Calculated properties

DFT (r2SCAN) gives ZrBe₂N₂ in P6₃/mmc a mean atomic volume of 8.6 A^3/atom.
r2SCAN+U gives Cu3Ti2F14 in P-1 (remark: the magnetic order is undecided) a magnetic moment of 0.05 Bohr magnetons per atom.